Calculated properties

formula  system  functional  remark  impurity-induced excess boundary resistance (resistance × area) [fΩ m²]  resistance–area product (RA) [fΩ m²]  mean electron reflectivity seen from the (1 -5 5) grain [%]  mean electron reflectivity seen from the (-7 -1 1) grain [%]  G/A (Landauer) [×10¹⁵ S/m²]
interstitial oxygen impurity at the Σ17 asymmetric grain boundary (1 -5 5)/(-7 -1 1) in body-centred cubic molybdenum, misorientation angle 61.9°  60 sites prescreened with a machine-learned potential, this one at rank 3 from the most stable, 0.71 solute atoms per square nanometre  LAK + Landauer transport  the same calculation in r2SCAN missed its lab check on pure metals' clean boundaries; the solute changed the boundary's structure  0.006  1.03  53.2  55.9  0.5292